Simulation summary

Within r2SCAN+rVV10, Ga2GeBr8 (space group C2/m, No. 12) is found to have an electron band mass of 0.72 mₑ.